Computed values

| formula | system | theory | remark | core-level Si 2p3/2 binding energy (from the vacuum level of the adsorbate-free surface, calibrated to one measured line) [eV] | core-level Si 2p3/2 binding-energy shift (relative to the substrate's own line) [eV] |
|---|---|---|---|---|---|
| clean Si(111)-(2×2) adatom–rest-atom surface | surface Si atom (bonded to 3 Si, and to Zr of the adsorbate; 1.1 Å below the adsorbate-free surface's top heavy atom) beside reacted ZrCl4 (split into Cl3Zr (on Si) and Cl (on Si)), coverage 0.65 per nm² | HSE06 ΔSCF on r²SCAN+rVV10 geometries | its lab check passed, but had no case like this; the real surface's full reconstruction is left out; other products may be lower | 103.94 | -0.17 |